Q: What does r2SCAN give for Ba2ZnF8 (C2/m, monoclinic) (remark: has imaginary modes)?
A: The largest imaginary phonon frequency is -96 cm⁻¹, the high-frequency edge of the phonon DOS is 560 cm⁻¹ and the highest longitudinal-optic mode frequency at the Brillouin zone centre is 558 cm⁻¹.

Q: What does r2SCAN give for Co2Ta9S6 (P-62m, hexagonal) (remark: has imaginary modes)?
A: The largest imaginary phonon frequency is -12 cm⁻¹ and the high-frequency edge of the phonon DOS is 430 cm⁻¹.

Task: estimate the r²SCAN+U result for Bi2MgNiO6 (P21/c) (remark: has imaginary modes).
Answer: largest imaginary phonon frequency -283 cm⁻¹